Relaxed structures from a DFT study of these cases:
- C on Ga's site with added H near the interface of Al2O3 on GaN(0001)
- C on Ga's site near the interface of Al2O3 on GaN(0001)

They can include metastable forms and reference structures, such as a clean host or a free molecule. Learned potentials proposed many of the starting structures, and made any amorphous part.

A periodic cell (Al52CGa74H5N75O79), relaxed in r2SCAN:
286
Lattice="11.4785 0 0 -0.4415 11.47 0 -0.3313 -0.3754 23.6772" pbc="T T T"
N 7.869 5.501 0.033
N 0.797 10.1 0.036
N 8.747 2.462 0.103
N 2.528 4.007 0.095
N 10.96 4.791 0.127
N 6.971 8.56 0.142
N 6.542 0.183 0.221
N 0.342 1.696 0.188
N 4.755 6.268 0.156
N 1.69 7.067 0.243
N 3.912 9.374 0.185
N 10.055 7.838 0.279
N 9.159 10.895 0.277
Ga 5.163 1.491 0.676
Ga 2.161 2.197 0.711
Ga 7.362 3.743 0.67
Ga 2.55 10.633 0.743
Ga 8.302 0.74 0.84
Ga 10.479 3.014 0.766
Ga 4.318 4.477 0.751
Ga 1.229 5.252 0.803
Ga 9.581 6.011 0.794
Ga 6.559 6.755 0.759
Ga 3.49 7.58 0.805
Ga 0.35 8.366 0.821
Ga 5.676 9.838 0.813
Ga 10.97 11.347 0.791
Ga 8.691 9.088 0.871
N 5.184 1.454 2.664
N 2.112 2.212 2.678
N 10.503 2.981 2.717
N 7.394 3.737 2.668
N 4.308 4.499 2.712
N 1.229 5.276 2.743
N 9.61 6.021 2.739
N 6.526 6.793 2.715
N 3.436 7.574 2.745
N 5.645 9.871 2.747
N 2.538 10.634 2.708
N 10.957 11.387 2.732
N 8.284 0.707 2.765
N 0.354 8.342 2.755
N 8.719 9.103 2.792
Ga 3.432 0.947 3.344
Ga 5.64 3.226 3.334
Ga 7.836 5.509 3.348
Ga 6.506 0.197 3.36
Ga 0.354 1.709 3.358
Ga 8.726 2.497 3.364
Ga 2.549 3.988 3.358
Ga 10.941 4.76 3.379
Ga 4.76 6.283 3.35
Ga 1.671 7.059 3.387
Ga 10.055 7.811 3.362
Ga 6.945 8.577 3.378
Ga 3.869 9.369 3.359
Ga 0.794 10.12 3.396
Ga 9.178 10.901 3.374
N 6.512 0.196 5.309
N 3.421 0.949 5.307
N 0.349 1.707 5.319
N 8.738 2.487 5.32
N 5.638 3.234 5.297
N 2.536 3.997 5.318
N 10.94 4.762 5.331
N 7.837 5.527 5.297
N 4.746 6.301 5.304
N 1.65 7.062 5.337
N 10.04 7.815 5.3
N 6.936 8.594 5.311
N 3.861 9.373 5.31
N 0.778 10.109 5.344
N 9.182 10.908 5.316
Ga 8.282 0.698 5.947
Ga 4.31 4.512 5.926
Ga 9.599 6.039 5.948
Ga 6.521 6.805 5.937
Ga 3.424 7.587 5.935
Ga 8.718 9.108 5.903
Ga 11.388 -0.074 5.972
Ga 5.184 1.458 5.955
Ga 2.105 2.218 5.976
Ga 10.506 2.979 5.972
Ga 7.403 3.753 5.95
Ga 1.22 5.277 5.974
Ga 0.299 8.322 5.973
Ga 5.627 9.883 5.95
Ga 2.542 10.639 5.965
N 8.692 9.138 7.809
N -0.067 -0.094 7.941
N 8.284 0.695 7.901
N 5.169 1.461 7.909
N 2.102 2.227 7.944
N 10.526 2.967 7.937
N 7.411 3.752 7.901
N 4.305 4.526 7.871
N 9.593 6.027 7.885
N 6.526 6.819 7.88
N 3.408 7.604 7.886
N 0.249 8.3 7.93
N 5.613 9.906 7.899
N 2.528 10.64 7.923
N 1.214 5.293 7.952
Ga 8.739 2.469 8.531
Ga 5.633 3.251 8.504
Ga 4.75 6.322 8.474
Ga 1.641 7.107 8.509
Ga 6.957 8.631 8.492
Ga 3.865 9.381 8.549
Ga 0.789 10.04 8.531
Ga 9.171 10.872 8.505
Ga 6.512 0.216 8.564
Ga 3.416 0.946 8.593
Ga 0.355 1.679 8.605
Ga 2.559 4.018 8.552
Ga 10.901 4.78 8.559
Ga 7.846 5.545 8.557
Ga 9.898 7.82 8.655
N 5.644 3.278 10.431
N 4.749 6.354 10.396
N 7.008 8.658 10.416
N 9.242 10.812 10.445
N 6.518 0.262 10.529
N 8.767 2.448 10.471
N 2.563 4.082 10.518
N 10.911 4.77 10.532
N 7.873 5.561 10.522
N 1.635 7.296 10.532
N 3.906 9.408 10.498
N 0.897 9.751 10.544
N 3.382 0.94 10.564
N 0.377 1.579 10.615
C 0.607 8.3 10.878
Ga 8.968 8.923 10.896
Ga 7.429 3.744 11.044
Ga 1.196 5.382 11.031
Ga 6.521 6.875 11.019
Ga 8.345 0.634 11.148
Ga 10.504 2.932 11.115
Ga 4.381 4.588 11.06
Ga 3.506 7.64 11.125
Ga 5.708 9.912 11.063
Ga -0.472 11.134 11.087
Ga 5.164 1.543 11.186
Ga 2.121 2.278 11.21
Ga 2.586 10.601 11.235
Ga 9.669 6.135 11.271
N 10.93 7.958 11.277
H 8.484 0.586 12.681
O 6.494 7.298 12.809
O 8.954 8.874 12.816
O 4.809 1.996 12.949
O 7.347 3.365 12.871
O 4.794 4.78 12.886
O 1.061 5.209 12.859
O 3.792 7.415 12.933
O 5.349 9.899 12.874
O 1.847 2.631 13.039
O 10.411 3.045 13.048
O -0.299 10.706 12.999
O 9.024 6.11 13.111
O 2.596 10.904 13.133
H 11.215 0.015 13.412
Al 8.033 7.601 13.613
Al 5.647 3.354 13.714
Al 0.473 3.717 13.791
Al 5.239 8.271 13.813
Al 8.766 2.902 13.857
O 0.299 8.028 13.93
Al 4.231 10.786 13.924
Al 3.985 5.95 13.993
Al 10.347 8.999 13.994
Al 0.855 6.453 14.114
Al 1.788 -0.157 14.481
Al 2.834 2.604 14.535
O 8.64 1.338 14.745
O -0.328 5.221 14.848
O 6.914 8.57 14.839
Al 9.291 5.729 14.912
O 2.427 6.115 14.895
O 5.498 0.424 14.999
O 0.306 0.856 14.958
O 4.099 3.802 15.005
O 4.226 9.345 14.973
O 5.067 6.802 15.071
O 9.447 7.613 15.095
O 9.453 10.199 15.133
O 6.591 2.97 15.239
O 8.962 3.991 15.183
O 3.016 0.993 15.257
Al 10.077 0.463 15.41
O 1.304 3.212 15.378
Al 6.993 1.161 15.559
O 7.484 5.893 15.646
O 1.194 10.082 15.618
Al 7.951 9.575 15.894
Al 6.47 7.281 16.134
Al 7.457 4.188 16.308
Al 4.481 0.854 16.499
O 7.313 11.078 16.5
Al 0.622 1.949 16.599
Al -0.217 4.979 16.637
Al 2.381 6.428 16.631
Al 4.009 9.123 16.665
Al 4.386 4.006 16.759
O 10.37 1.314 16.884
O 9.69 5.812 16.944
Al 9.602 7.598 17.041
O 2.559 8.143 16.985
Al 1.06 9.204 17.024
O 0.734 6.314 17.064
O 7.947 8.27 17.101
O 6.157 1.388 17.183
O 3.866 2.406 17.289
O 5.956 4.531 17.417
O 5.3 8.036 17.351
O 10.813 8.874 17.408
O 3.945 10.743 17.439
O -0.117 3.46 17.513
O 3.275 5.2 17.509
O 8.521 3.777 17.775
Al 7.182 0.329 18.042
Al 9.622 2.437 18.019
O 1.523 1.357 18.054
O 1.615 9.869 18.614
O 8.514 1.167 18.733
Al 9.061 5.332 18.692
Al 3.333 2.338 18.97
O 9.707 7.215 18.983
Al 5.078 7.672 19.072
Al 10.287 9.281 19.108
Al 1.539 0.006 19.229
Al 5.907 4.645 19.247
O 5.91 10.77 19.211
O 2.121 3.65 19.349
O 8.692 10.102 19.336
Al 4.077 10.651 19.346
O -0.616 10.998 19.31
Al 0.304 3.449 19.413
O 10.711 4.94 19.434
Al 2.946 5.293 19.415
O 10.582 2.159 19.533
O 4.666 6.015 19.486
O 1.707 6.622 19.528
O 3.772 8.805 19.474
O 3.402 0.63 19.599
Al 9.865 0.473 19.673
O 4.806 3.283 19.692
O 7.56 5.199 19.716
Al 1.967 8.421 19.704
Al -0.174 6.644 19.79
Al 7.119 9.673 19.848
O 6.515 8.077 19.934
O 0.118 8.473 20.078
O 1.573 -0.243 21.16
O 6.734 2.083 21.344
O 0.54 3.62 21.325
O 3.061 5.106 21.321
O 3.979 10.641 21.323
O 9.316 0.618 21.404
O 5.827 4.768 21.529
O 10.785 6.305 21.54
O 2.037 8.671 21.503
O 3.412 2.287 21.573
Al 5.244 2.938 21.574
O 8.974 3.85 21.583
O 7.243 9.758 21.62
Al 3.17 0.468 21.69
Al 7.623 5.132 21.658
O 8.034 6.923 21.725
O 10.034 9.269 21.733
O 4.84 7.65 21.755
Al 0.476 9.615 21.769
Al 8.353 2.127 21.89
Al 2.237 3.631 21.891
Al 10.613 4.518 21.927
Al 6.641 8.069 21.882
Al 4.494 5.899 21.966
Al 3.678 9.018 22.006
Al 9.646 7.525 22.128
Al 8.763 10.474 22.138
H -0.004 1.3 22.843
H 6.241 -0.214 22.876
H 1.354 6.715 22.9
N 3.097 0.518 23.662
N 5.266 2.872 23.651

A periodic cell (Al52CGa74H5N75O79), relaxed in r2SCAN:
286
Lattice="11.4785 0 0 -0.4415 11.47 0 -0.3313 -0.3754 23.6772" pbc="T T T"
N 7.879 5.505 0.039
N 0.81 10.098 0.046
N 8.757 2.467 0.106
N 2.538 4.009 0.1
N 10.967 4.799 0.14
N 6.981 8.564 0.146
N 6.553 0.184 0.227
N 0.351 1.701 0.191
N 4.767 6.269 0.17
N 3.921 9.368 0.202
N 1.698 7.067 0.251
N 10.061 7.842 0.279
N 9.172 10.905 0.268
Ga 5.176 1.494 0.686
Ga 2.173 2.198 0.712
Ga 7.371 3.747 0.677
Ga 2.561 10.633 0.749
Ga 8.312 0.743 0.84
Ga 10.487 3.019 0.773
Ga 4.327 4.476 0.756
Ga 1.238 5.252 0.811
Ga 9.586 6.018 0.802
Ga 6.57 6.76 0.767
Ga 3.495 7.576 0.816
Ga 0.355 8.366 0.828
Ga 5.686 9.84 0.82
Ga 10.98 11.35 0.792
Ga 8.7 9.098 0.868
N 5.184 1.46 2.67
N 2.11 2.216 2.681
N 10.5 2.986 2.723
N 7.394 3.743 2.674
N 4.306 4.501 2.717
N 9.606 6.027 2.747
N 6.527 6.799 2.721
N 2.537 10.64 2.711
N 10.954 11.394 2.733
N 8.284 0.714 2.766
N 1.226 5.278 2.75
N 3.434 7.576 2.753
N 0.35 8.345 2.76
N 8.717 9.112 2.789
N 5.646 9.877 2.752
Ga 3.43 0.952 3.347
Ga 5.64 3.231 3.339
Ga 6.507 0.204 3.363
Ga 0.35 1.714 3.361
Ga 8.723 2.502 3.373
Ga 2.547 3.991 3.364
Ga 10.936 4.765 3.385
Ga 7.834 5.513 3.358
Ga 4.76 6.286 3.351
Ga 1.666 7.062 3.389
Ga 10.047 7.818 3.364
Ga 6.945 8.583 3.382
Ga 3.868 9.375 3.357
Ga 0.79 10.127 3.394
Ga 9.174 10.908 3.378
N 6.502 0.207 5.311
N 3.409 0.957 5.309
N 0.333 1.714 5.321
N 8.723 2.494 5.331
N 5.629 3.242 5.3
N 2.524 4.002 5.325
N 10.923 4.767 5.338
N 7.823 5.533 5.307
N 4.737 6.305 5.301
N 1.636 7.068 5.337
N 10.017 7.822 5.301
N 6.924 8.603 5.314
N 3.849 9.382 5.305
N 0.761 10.118 5.339
N 9.165 10.915 5.319
Ga 4.301 4.519 5.926
Ga 6.507 6.816 5.943
Ga 3.416 7.594 5.92
Ga 8.701 9.118 5.915
Ga 5.615 9.896 5.947
Ga 11.368 -0.067 5.975
Ga 8.268 0.704 5.961
Ga 5.173 1.467 5.955
Ga 2.087 2.22 5.978
Ga 10.492 2.983 5.982
Ga 7.388 3.76 5.964
Ga 1.203 5.283 5.972
Ga 9.584 6.047 5.956
Ga 0.278 8.331 5.961
Ga 2.526 10.645 5.958
N 8.661 9.152 7.822
N -0.101 -0.089 7.938
N 8.259 0.704 7.916
N 5.149 1.476 7.908
N 2.069 2.227 7.95
N 7.382 3.763 7.919
N 4.289 4.536 7.871
N 9.567 6.035 7.895
N 6.499 6.836 7.886
N 3.396 7.613 7.864
N 0.212 8.309 7.908
N 5.588 9.929 7.89
N 2.498 10.646 7.911
N 10.502 2.97 7.952
N 1.188 5.302 7.953
Ga 8.712 2.477 8.547
Ga 5.605 3.26 8.523
Ga 2.542 4.022 8.525
Ga 4.724 6.334 8.479
Ga 1.623 7.134 8.461
Ga 6.918 8.653 8.5
Ga 3.844 9.391 8.529
Ga 0.75 10.048 8.523
Ga 9.148 10.884 8.534
Ga 6.484 0.23 8.579
Ga 3.399 0.948 8.572
Ga 0.319 1.666 8.626
Ga 10.87 4.783 8.562
Ga 7.814 5.562 8.565
Ga 9.868 7.833 8.659
N 4.709 6.367 10.403
N 6.937 8.694 10.423
N 6.47 0.296 10.546
N 3.363 0.945 10.542
N 8.734 2.465 10.486
N 5.598 3.29 10.463
N 2.533 4.09 10.489
N 7.83 5.587 10.527
N 1.622 7.318 10.462
N 3.877 9.419 10.463
N 0.852 9.737 10.492
N 9.197 10.821 10.474
N 0.331 1.556 10.647
N 10.885 4.778 10.556
C 0.584 8.298 10.839
Ga 1.173 5.434 10.896
Ga 8.886 8.927 10.888
Ga 7.397 3.767 11.044
Ga 6.476 6.908 11.034
Ga 2.081 2.274 11.107
Ga 10.474 2.934 11.132
Ga 4.341 4.613 11.079
Ga 3.471 7.668 11.114
Ga 5.641 9.954 11.111
Ga 8.303 0.648 11.175
Ga 5.109 1.56 11.208
Ga 2.537 10.584 11.17
Ga -0.535 11.046 11.23
Ga 9.637 6.164 11.269
N 10.926 7.933 11.274
H 8.376 0.604 12.711
O 1.396 5.448 12.752
O 6.418 7.359 12.816
O 8.886 8.827 12.781
O 7.294 3.383 12.865
O 4.726 4.824 12.923
O 3.737 7.521 12.931
O 5.186 10.027 12.895
O -0.275 10.327 12.942
O 4.659 2.08 13.013
O 1.921 2.665 12.973
H 1.719 4.557 12.983
O 2.46 10.876 13.032
O 10.367 2.966 13.063
O 8.977 6.105 13.088
Al 7.969 7.594 13.63
Al 5.641 3.412 13.774
Al 5.175 8.422 13.826
Al 0.413 2.558 13.935
Al 8.696 2.923 13.893
Al 10.341 8.977 13.882
Al 3.969 6.082 13.967
Al 4.036 10.965 14.043
O 0.318 8.004 14.068
Al 0.972 10.97 14.079
Al 0.879 6.424 14.192
O 0.157 0.878 14.302
Al 3.14 2.371 14.337
O 8.71 1.359 14.78
O 6.879 8.626 14.837
O -0.315 5.308 14.884
Al 9.338 5.753 14.86
O 5.673 0.412 14.98
O 4.196 3.674 15.038
O 2.458 6.069 14.951
O 4.133 9.439 15
O 3.321 0.784 15.111
O 5.032 6.903 15.067
O 9.393 7.615 15.069
O 9.462 10.183 15.093
Al 10.18 0.438 15.238
O 6.711 2.971 15.214
O 9 4.035 15.18
O 1.466 2.823 15.382
Al 7.093 1.158 15.581
O 7.453 5.908 15.635
O 0.956 10.359 15.67
Al 7.972 9.593 15.869
Al 6.457 7.317 16.119
Al 7.496 4.21 16.314
Al 4.598 0.841 16.494
O 7.353 11.074 16.517
Al -0.236 5.056 16.639
O 10.648 1.334 16.704
Al 2.394 6.451 16.672
Al 4.012 9.15 16.689
Al 0.83 2.058 16.849
Al 4.383 3.958 16.779
O 2.513 8.208 16.907
O 9.671 5.843 16.984
Al 9.581 7.623 17.029
Al 1.024 9.291 16.969
O 7.933 8.293 17.095
O 6.23 1.421 17.199
O 0.759 6.32 17.152
O 3.87 2.349 17.319
O 5.974 4.485 17.418
O 5.287 8.038 17.359
O 10.807 8.878 17.403
O -0.013 3.531 17.515
O 3.296 5.194 17.52
O 4.02 10.759 17.481
O 8.603 3.746 17.751
Al 9.74 2.404 17.9
Al 7.239 0.326 18.038
O 1.629 1.417 18.271
O 8.654 1.131 18.594
O 1.633 9.881 18.588
Al 9.082 5.317 18.702
Al 3.336 2.305 19.013
O 9.725 7.249 19.014
Al 5.099 7.671 19.08
Al 10.31 9.268 19.11
Al 5.922 4.63 19.238
O 5.979 10.801 19.243
Al 1.589 -0.031 19.316
O -0.574 10.998 19.309
O 2.148 3.675 19.392
Al 2.977 5.302 19.43
O 8.734 10.11 19.366
Al 4.155 10.655 19.376
O 10.646 2.163 19.459
Al 0.331 3.49 19.465
O 10.726 4.955 19.456
O 4.697 6.011 19.487
O 1.75 6.639 19.545
O 3.797 8.817 19.466
Al 9.918 0.483 19.662
O 3.477 0.598 19.674
O 4.819 3.279 19.705
O 7.577 5.178 19.708
Al 1.993 8.439 19.692
Al -0.147 6.663 19.784
O 6.536 8.081 19.937
Al 7.162 9.666 19.854
O 0.155 8.49 20.083
O 1.61 -0.26 21.191
O 6.757 2.091 21.338
O 0.546 3.624 21.348
O 3.083 5.115 21.34
O 9.339 0.64 21.381
O 4.043 10.619 21.367
O 5.846 4.769 21.541
O 10.815 6.32 21.549
O 2.068 8.671 21.504
O 3.427 2.288 21.583
Al 5.262 2.942 21.576
O 8.995 3.857 21.588
O 7.275 9.754 21.626
Al 3.223 0.457 21.701
Al 7.636 5.131 21.66
O 8.049 6.919 21.725
O 10.062 9.272 21.741
O 4.862 7.645 21.759
Al 0.5 9.595 21.783
Al 8.37 2.138 21.898
Al 2.256 3.636 21.894
Al 10.625 4.539 21.944
Al 6.66 8.071 21.888
Al 4.515 5.898 21.984
Al 3.701 9.005 22.027
Al 9.661 7.53 22.125
Al 8.791 10.487 22.126
H 0.005 1.31 22.847
H 6.244 -0.218 22.882
H 1.362 6.714 22.907
N 3.114 0.518 23.67
N 5.279 2.872 23.655

A periodic cell (Al52CGa74H5N75O79), relaxed in r2SCAN:
286
Lattice="11.4785 0 0 -0.4415 11.47 0 -0.3313 -0.3754 23.6772" pbc="T T T"
N 7.86 5.498 0.032
N 0.79 10.094 0.031
N 8.74 2.461 0.102
N 2.523 4.006 0.091
N 10.953 4.789 0.124
N 6.959 8.558 0.141
N 6.534 0.181 0.22
N 0.335 1.694 0.185
N 4.745 6.266 0.154
N 1.682 7.064 0.244
N 3.9 9.37 0.185
N 10.044 7.834 0.282
N 9.15 10.892 0.277
Ga 5.155 1.489 0.675
Ga 2.155 2.195 0.708
Ga 7.354 3.739 0.67
Ga 2.54 10.631 0.742
Ga 8.294 0.739 0.838
Ga 10.472 3.012 0.766
Ga 4.311 4.474 0.752
Ga 1.222 5.248 0.804
Ga 9.574 6.006 0.796
Ga 6.55 6.752 0.758
Ga 3.481 7.575 0.809
Ga 0.341 8.362 0.822
Ga 5.665 9.836 0.813
Ga 10.963 11.344 0.787
Ga 8.68 9.086 0.872
N 5.178 1.452 2.664
N 2.108 2.21 2.676
N 10.499 2.978 2.717
N 7.389 3.734 2.668
N 4.303 4.496 2.713
N 1.224 5.271 2.744
N 9.606 6.016 2.741
N 6.521 6.788 2.714
N 3.431 7.57 2.747
N 5.638 9.869 2.746
N 2.533 10.632 2.705
N 10.954 11.386 2.727
N 8.279 0.706 2.763
N 0.35 8.338 2.755
N 8.713 9.101 2.792
Ga 3.427 0.944 3.346
Ga 5.637 3.224 3.337
Ga 6.502 0.196 3.359
Ga 0.35 1.706 3.358
Ga 8.722 2.495 3.367
Ga 2.545 3.984 3.362
Ga 10.938 4.755 3.383
Ga 7.832 5.505 3.35
Ga 4.756 6.28 3.354
Ga 1.667 7.053 3.389
Ga 10.05 7.807 3.362
Ga 6.939 8.572 3.375
Ga 3.862 9.366 3.361
Ga 0.789 10.118 3.393
Ga 9.175 10.902 3.369
N 6.512 0.194 5.309
N 3.417 0.944 5.309
N 0.348 1.704 5.318
N 8.738 2.486 5.324
N 5.639 3.233 5.301
N 2.536 3.992 5.323
N 10.94 4.755 5.336
N 7.836 5.522 5.299
N 4.746 6.297 5.308
N 1.65 7.055 5.339
N 10.038 7.813 5.301
N 6.932 8.589 5.306
N 3.854 9.367 5.312
N 0.775 10.106 5.338
N 9.184 10.912 5.307
Ga 8.285 0.696 5.948
Ga 4.309 4.509 5.933
Ga 9.6 6.033 5.947
Ga 6.521 6.8 5.94
Ga 3.423 7.579 5.942
Ga 8.714 9.115 5.888
Ga 5.623 9.879 5.942
Ga 11.389 -0.076 5.974
Ga 5.181 1.456 5.953
Ga 2.101 2.213 5.984
Ga 10.507 2.971 5.984
Ga 7.405 3.75 5.96
Ga 1.22 5.27 5.982
Ga 0.303 8.321 5.969
Ga 2.534 10.634 5.971
N 8.685 9.158 7.789
N -0.059 -0.097 7.937
N 8.291 0.694 7.902
N 5.168 1.461 7.904
N 7.419 3.752 7.915
N 4.308 4.524 7.88
N 9.6 6.021 7.886
N 6.533 6.814 7.884
N 3.411 7.592 7.897
N 0.259 8.296 7.922
N 5.609 9.901 7.887
N 2.516 10.631 7.928
N 2.098 2.22 7.951
N 10.529 2.956 7.952
N 1.218 5.282 7.962
Ga 6.514 0.212 8.544
Ga 8.743 2.462 8.548
Ga 5.637 3.249 8.508
Ga 4.761 6.317 8.491
Ga 1.639 7.096 8.519
Ga 6.955 8.631 8.479
Ga 3.862 9.378 8.54
Ga 9.192 10.885 8.514
Ga 3.414 0.938 8.591
Ga 0.359 1.661 8.639
Ga 2.565 4.005 8.563
Ga 10.905 4.769 8.569
Ga 7.855 5.547 8.572
Ga 9.907 7.827 8.599
Ga 0.775 10.035 8.563
N 5.655 3.279 10.434
N 4.775 6.352 10.418
N 7.019 8.664 10.408
N 6.521 0.257 10.496
N 8.77 2.426 10.498
N 2.581 4.06 10.533
N 10.918 4.746 10.542
N 7.904 5.57 10.543
N 3.909 9.405 10.484
N 9.281 10.815 10.464
N 3.387 0.923 10.555
N 0.383 1.561 10.645
N 1.62 7.271 10.553
N 0.87 9.713 10.565
Ga 9.015 8.901 10.736
C 0.574 8.273 10.886
Ga 1.207 5.346 11.042
Ga 5.704 9.919 11.047
Ga 8.339 0.605 11.137
Ga 10.515 2.904 11.139
Ga 7.438 3.742 11.053
Ga 4.393 4.582 11.075
Ga 6.553 6.89 11.06
Ga 3.507 7.644 11.107
Ga 5.173 1.529 11.163
Ga 2.129 2.25 11.227
Ga 2.573 10.578 11.226
Ga 9.707 6.105 11.306
N 10.885 7.913 11.257
Ga -0.466 11.118 11.285
H 8.4 0.406 12.675
O 6.6 7.375 12.84
O 8.955 9.042 12.81
O 4.849 1.943 12.932
O 7.34 3.38 12.873
O 4.795 4.78 12.915
O 1.081 5.114 12.863
O 3.868 7.484 12.906
O 5.387 9.97 12.868
H 8.519 9.895 12.971
O 1.853 2.533 13.073
O 10.4 3.034 13.067
O 9.084 6.191 13.126
O -0.161 10.714 13.098
O 2.604 10.895 13.099
Al 5.629 3.32 13.737
Al 8.147 7.667 13.698
Al 0.488 3.642 13.814
O 0.3 7.895 13.84
Al 5.305 8.352 13.806
Al 8.744 2.925 13.875
Al 4.042 6.039 13.947
Al 4.224 10.863 13.906
Al 0.879 6.359 14.106
Al 10.847 9.296 14.232
Al 1.636 -0.142 14.311
Al 2.827 2.521 14.581
O 8.638 1.337 14.707
O 2.491 6.095 14.848
O -0.313 5.176 14.86
Al 9.328 5.746 14.936
O 6.97 8.643 14.858
O 5.509 0.462 15.009
O 0.349 0.952 15.045
O 4.146 3.657 15.014
O 4.252 9.407 14.956
O 5.107 6.87 15.053
O 9.459 7.616 15.148
O 9.467 10.248 15.147
O 2.994 0.867 15.244
O 6.641 2.971 15.236
O 8.959 4.021 15.187
Al 10.125 0.528 15.334
O 1.355 3.232 15.412
O 0.776 9.956 15.395
Al 7.01 1.172 15.576
O 7.496 5.92 15.691
Al 7.999 9.623 15.949
Al 6.499 7.326 16.141
Al 7.456 4.206 16.313
Al 4.477 0.849 16.495
O 7.295 11.102 16.527
Al 0.607 1.966 16.62
Al -0.181 4.992 16.649
Al 2.42 6.46 16.573
Al 4.043 9.145 16.643
Al 4.37 3.976 16.755
O 2.542 8.212 16.84
O 10.32 1.349 16.865
Al 1.006 9.202 16.938
O 9.723 5.807 16.972
O 0.767 6.361 16.984
Al 9.582 7.589 17.045
O 7.94 8.298 17.137
O 6.141 1.412 17.197
O 3.826 2.382 17.293
O 5.295 8.043 17.349
O 5.939 4.51 17.411
O 10.785 8.869 17.41
O 3.94 10.746 17.437
O -0.102 3.479 17.528
O 3.275 5.216 17.477
O 8.511 3.788 17.781
Al 9.594 2.438 18.027
Al 7.162 0.355 18.061
O 1.498 1.365 18.079
O 1.574 9.87 18.526
Al 9.06 5.33 18.701
O 8.491 1.182 18.765
Al 3.316 2.331 18.981
O 9.696 7.22 19.001
Al 5.062 7.674 19.07
Al 10.269 9.283 19.108
Al 1.521 -0.004 19.22
Al 5.896 4.64 19.235
O 5.898 10.775 19.217
O 2.117 3.662 19.341
O 8.679 10.11 19.341
Al 4.075 10.652 19.343
O -0.633 10.999 19.309
Al 0.299 3.447 19.411
Al 2.931 5.305 19.394
O 3.741 8.809 19.43
O 10.569 2.165 19.532
O 10.71 4.946 19.451
O 4.654 6.014 19.471
O 1.689 6.637 19.49
O 3.389 0.615 19.597
Al 9.854 0.478 19.679
O 4.799 3.276 19.688
O 7.546 5.2 19.716
Al 1.943 8.439 19.673
Al -0.187 6.654 19.805
Al 7.107 9.675 19.847
O 6.496 8.083 19.933
O 0.112 8.49 20.073
O 1.569 -0.261 21.145
O 6.727 2.083 21.345
O 0.534 3.616 21.323
O 3.042 5.117 21.31
O 3.971 10.628 21.317
O 9.312 0.618 21.41
O 5.811 4.768 21.528
O 2.031 8.665 21.482
O 3.398 2.284 21.559
Al 5.236 2.937 21.57
O 8.965 3.852 21.58
O 10.782 6.313 21.55
O 7.233 9.758 21.62
Al 3.161 0.46 21.681
Al 7.609 5.13 21.656
O 8.02 6.922 21.724
O 4.824 7.649 21.744
O 10.022 9.263 21.732
Al 0.466 9.604 21.764
Al 8.346 2.128 21.89
Al 2.23 3.635 21.886
Al 10.607 4.518 21.922
Al 6.628 8.069 21.881
Al 4.478 5.898 21.965
Al 3.662 9.012 22.01
Al 9.63 7.524 22.133
Al 8.754 10.472 22.138
H -0.013 1.302 22.84
H 6.234 -0.217 22.875
H 1.347 6.711 22.901
N 5.256 2.869 23.649
N 3.089 0.514 23.654
